DFT results

Compound	Space group	Case	Functional	Remark	Result
FeRhAl2	Fm-3m, #225	at the lattice parameters of LiRhAl2	PBE	doubtful	electronic DOS in a window of about ±0.2 eV centered on the Fermi energy 0.708 states/eV per atom; spin polarisation in the vicinity of the Fermi level -45.47 %; largest single-site spin moment (m_max) 0.346 Bohr magnetons
Sn3Sb5	Cm, #8	at the lattice parameters of Bi3Sb5	PBE	-	electronic DOS in a window of about ±0.2 eV centered on the Fermi energy 0.398 states/eV per atom
LaAu	Cmcm, #63	(001) biaxial strain, ε = -1%	r2SCAN	-	electronic DOS in a window of about ±0.2 eV centered on the Fermi energy 0.664 states/eV per atom; mean Fermi velocity ⟨vF⟩ 4.800 10⁵ m/s; E_strain 1.363 meV atom⁻¹; mean in-plane normal stress in the tension-positive convention -0.835 GPa
AsTe	Fm-3m, #225	+1% biaxial (001) strain at constant perpendicular cell length	revTPSS	-	electronic DOS in a window of about ±0.2 eV centered on the Fermi energy 0.540 states/eV per atom; mean Fermi velocity ⟨vF⟩ 14.88 10⁵ m/s; E_strain 2.566 meV atom⁻¹; mean in-plane normal stress in the tension-positive convention 1.604 GPa
Si2CGe	R3m, #160	-	revPBE	-	electronic DOS in a window of about ±0.2 eV centered on the Fermi energy 0.220 states/eV per atom; mean Fermi velocity ⟨vF⟩ 5.919 10⁵ m/s
MgNb2	P63/mmc, #194	-	PBEsol	-	electronic DOS in a window of about ±0.2 eV centered on the Fermi energy 0.731 states/eV per atom
FeCoPdCu	Pmmm, #47	(001) biaxial strain, ε = -3%	PBEsol	-	electronic DOS in a window of about ±0.2 eV centered on the Fermi energy 0.798 states/eV per atom; mean Fermi velocity ⟨vF⟩ 2.804 10⁵ m/s; spin polarisation in the vicinity of the Fermi level -59.05 %; largest single-site spin moment (m_max) 2.870 Bohr magnetons; E_strain 22.48 meV atom⁻¹; mean in-plane normal stress in the tension-positive convention -10.73 GPa
HfWNb2N4	P2/m	-	optB88-vdW	-	electronic DOS in a window of about ±0.2 eV centered on the Fermi energy 0.458 states/eV per atom